DFT results

formula	symmetry	case	method	remark	lowest optical phonon at the zone centre (negative if imaginary) [cm⁻¹]
Ag2CdSTe	P3m1	-	PET-OMat-S (machine-learned potential)	-	29.59
ZnHg₄SeTe₄	I4̄m2	-	PBEsol	-	17.86
C₂₈H₂₂O₂S₄	P2₁/c	at 1.5 GPa	HSE06+D3(BJ)	doubtful: the cell isn't fully relaxed	17.08
Sn2Ge2Si3	R3m	-	SevenNet-l3i5 (machine-learned potential)	-	27.18